DFT results

tetragonal ZnTa2O6 in P4_2/mnm, tetragonal / DD-PBE0+SOC / theoretical max. energy gap near E_F 4.781 eV / theoretical energy gap between occupied and unoccupied states 4.781 eV; vs observed: ZnTa2O6 (Pbcn): band gap = 4.36 eV
monoclinic La4Pt2Pd6Al7Ni in C2, monoclinic, near pair / r²SCAN+SOC / near-Fermi-level density of states (DOS, window half-width ≈ 0.4 eV) 0.659 states/eV per atom